| Compound | Symmetry | Method | Real permittivity ε′ at 633 nm | Dielectric loss factor ε″ at 633 nm wavelength |
|---|---|---|---|---|
| Mo$_{5}$Nb$_{6}$Ru | No. 71 | r²SCAN | -3.9 | 28 |